Computed values

We ran PET-OMAD-S (machine-learned potential) on CdO [#87] (+1.2% uniaxial strain along [100]) and found that its E(ε) − E(0) is 0.313 meV atom⁻¹ and its uniaxial normal stress (compression negative) is 0.459 GPa.